| crystal | space group | case | theory | remark | result |
|---|---|---|---|---|---|
| monoclinic TiWNi2Si2 | P2_1/m | at a pressure of 5 GPa | vdW-DF3-opt2 | - | near-Fermi-level density of states (DOS, window half-width ≈ 0.4 eV) 0.614 states/eV per atom |
| orthorhombic Mo2Co3Si4 | Imm2 | - | MACE-MPA-0 (machine-learned potential) | - | bulk modulus K 201 GPa |
| tetragonal Y2AuPd3 | P4mm | - | r2SCAN | doubtful | near-Fermi-level density of states (DOS, window half-width ≈ 0.2 eV) 0.379 states/eV per atom |
| trigonal TaRe2S2Se4 | P3m1 | - | rev-vdW-DF2 | - | E_f -0.47 eV per atom |
| monoclinic Ba2Y2O5 | P2_1/c | at the lattice parameters of Ba2Bi2O5 | HSE06 | doubtful: a control may not isolate what it is meant to, or may not be quite as described | calculated E_g 4.51 eV |
| cubic NaMoTl2F6 | Fm-3m | - | r2SCAN | - | E_f -2.50 eV per atom |
| rhombohedral ordered Hg0.4Mg0.6S0.8Se0.2 | R3m | applied [11-20]–[0001] shear of +4.5% | SCAN+rVV10 | - | reciprocal of the direction-averaged inverse hole effective mass 0.323 mₑ |
| tetragonal Ba3Bi2O7 | I4/mmm | - | MACE-MPA-0 (machine-learned potential) | - | lowest zone-centre optic mode frequency (negative when imaginary) 21.09 cm^-1 |
| monoclinic Cs2H2Te | C2/c | - | PBEsol | - | electron effective mass 0.53 mₑ |
| Ir3Cu2Zn3 | Immm | - | r2SCAN | - | calculated E_g 0.00 eV |
| MnFe2Pt2Pd5 | P4/mmm | - | r2SCAN | - | cell volume per atom 14.5 A^3/atom |
| tetragonal AgBSe2 | I-42d | - | PBEsol | doubtful | reciprocal of the direction-averaged inverse hole effective mass 0.324 mₑ |
| rhombohedral ordered In0.4Ga0.6As0.4Sb0.6 | R3m | -0.8% equibiaxial strain in (0001) | r2SCAN | - | cell volume per atom 28.5 A^3/atom |
| orthorhombic MnPdPtNi | Pmmm | - | TPSS | - | cell volume per atom 13.6 A^3/atom |
| triclinic C23H11F5Te2S2 | P-1 | - | HSE06+D3(BJ) | - | calculated direct band gap 2.290 eV; VRH shear modulus G 3.77 GPa; polycrystalline Young's modulus (Hill) 10.02 GPa; ν_VRH 0.328 |
| cubic NaPrRuH6 | F-43m | - | r2SCAN | - | cell volume per atom 10.3 A^3/atom |
| ScTaP2 | P4/mmm | - | PBEsol | - | near-Fermi-level density of states (DOS, window half-width ≈ 0.2 eV) 0.473 states/eV per atom; mean magnitude of the group velocity on the Fermi surface 6.947 10⁵ m/s |
| trigonal BaHfNb2O8 | P-3m1 | - | DD-r2SCANH | - | calculated E_g 7.20 eV |
| rhombohedral ordered LaMo0.5W0.5N3 | R3 | at the lattice parameters of Lu2MoWN6 | r2SCAN | - | mean NN distance 1.984 Å; average La-site bond length (6 nearest neighbors) 2.557 Å |
| monoclinic TiSi2O6 | C2 | applied [001]–[010] shear of +5.4% | r2SCAN | - | mean NN distance 1.639 Å; shortest Si–neighbor distance in the first coordination shell 1.615 Å; longest Si–neighbour distance in the first coordination sphere 1.626 Å |
| Mg2HgZnTe4 | R3m | - | PBEsol | - | lowest zone-centre optic mode frequency (negative when imaginary) 20.59 cm^-1 |
| tetragonal Pt5Zn | P4/mmm | - | vdW-DF-cx | - | E_f -0.20 eV per atom |
| orthorhombic KCaNb2O6 | Cmmm | - | BEEF-vdW | - | near-Fermi-level density of states (DOS, window half-width ≈ 0.2 eV) 0.189 states/eV per atom |
| tetragonal Ce2NiRh5B2 | I4/mmm | - | PBEsol | - | net magnetic moment μ 0.09 μB per atom |
| tetragonal Sr2RuPd3Ga4 | P-4m2 | - | LDA | doubtful: it includes the strain energy of another functional's geometry | E_f -0.62 eV per atom |
| Na2IrF6 | P-31m | at 5 GPa | r2SCAN+rVV10 | - | highest spin moment of any atom 0.597 μB |
| C4Cl3CoO4Si | R3 | +1.5% uniaxial strain along [11-20], other dimensions held | HSE06+D3 | - | mean NN distance 1.469 Å; shortest O–neighbor distance in the first coordination shell 1.136 Å; longest O–neighbour distance in the first coordination sphere 1.142 Å |
| monoclinic Pb2ZnO2Cl2 | C2/m | - | LDA | - | cell volume per atom 18.9 A^3/atom |
| hexagonal FeGa6Ge2 | P-62m | - | LDA | doubtful: it includes the strain energy of another functional's geometry | E_f -0.03 eV per atom |
| tetragonal YTiPt6 | P4/mmm | - | HSE06 | - | E_f -1.10 eV per atom |
| triclinic ordered HgSe0.75S0.25 | P-1 | - | MVS | - | strong optical absorption onset E_onset at 10 μm⁻¹ 3.054 eV; refractive index n (λ = 589 nm) 2.934; k (589 nm) 0.037; refractive index n (λ = 193 nm) 1.557; k (193 nm) 1.974 |
| tetragonal Ti4FePd3 | P4/mmm | - | EAM (force field) | without LO-TO splitting | highest Γ-point phonon frequency 268 cm^-1 |